First-principles data

Compound	Theory	Remark	Log10 of an upper bound on the high-pressure rate constant in s⁻¹ (200 °C)	Log10 of an upper bound on the high-pressure rate constant in s⁻¹ (300 °C)	Log10 of an upper bound on the high-pressure rate constant in s⁻¹ (400 °C)
the gas-phase reaction [Cu(OEt)]2 → 2 Cu(OEt)	a collision-limit estimate on r2SCAN-D4//PBE0-D3(BJ)	not checked against measurements	-7.3	-2.6	0.6